Computed values

[r2SCAN+SOC] Be2(BO3)I in R-3c: valence-band spin splitting = 0.00 meV, valence-band spin-splitting coefficient α = 0.00 eV Å, CB spin splitting = 0.00 meV, CB spin-splitting coefficient α = 0.00 eV Å
[DFT (r2SCAN)] tetragonal Sn₄Au₃Ba₂Ge in P4̄m2: Re εr at 633 nm wavelength = -1.3, ε2 at 633 nm = 18
[r2SCAN+U] cubic NiBa₂TeO₆ in Fm3̄m: E_form = -2.2 eV per atom
[DFT (r2SCAN)] monoclinic Pt₂Rh₆Mo in C2/m: imaginary dielectric function ε2 (interband only) at 3 eV = 20, imaginary dielectric function ε2 (interband only) at 5 eV = 4.8